Zn4SeS3 [P-43m], Cu on Zn's site, an ordered alloy
functional: DD-RSH-CAM
remark: this method missed its lab check on levels
PL band width W(300 K) for hole capture by the -1 state: 0.29 eV

Ga₃AlP₄ (gallium aluminum phosphide) [P-43m], lithium on the aluminum site, an ordered alloy
functional: hybrid DFT (HSE06)
remark: not converged with the cell's size; a charge may not be stable
photoluminescence linewidth at 300 K for recombination of a conduction-band electron with the defect in charge state -1: 0.35 eV